Computed values

underdense amorphous InGaZnO4 of density 5.24 g/cm³, O atom (bonded to 2 In and 1 Ga at 1.84 to 2.25 Å), no defects, quench #2 by LAK on r²SCAN geometries (remark: such values missed their lab check; a learned potential made the glass) => ¹⁷O NMR quadrupolar coupling parameter C_Q 3.65 MHz